DFT results

1. Rb<sub>2</sub>NaInF<sub>6</sub>:Cr3+ (2.5 GPa): embedded-cluster CASCI(3,5) on r2SCAN orbitals vertical ⁴A_2 → ⁴T_2 transition energy 1.711 eV, Stokes shift of the ⁴T_2 state 0.352 eV, emission photon energy 1.359 eV
2. Mn⁴⁺ in K<sub>2</sub>SiF<sub>6</sub> compressed to 7 GPa: our DFT code and PySCF (periodic CASCI) vertical ⁴A_2 → ⁴T_2 transition energy 2.582 eV, Stokes shift of the ⁴T_2 state 0.404 eV, emission photon energy 1.811 eV
3. Cr³⁺-doped Rb<sub>2</sub>NaScF<sub>6</sub>: VASP and PySCF (embedded CASSCF) vertical ⁴A_2 → ⁴T_2 transition energy 1.742 eV, Stokes shift of the ⁴T_2 state 0.326 eV, emission photon energy 1.416 eV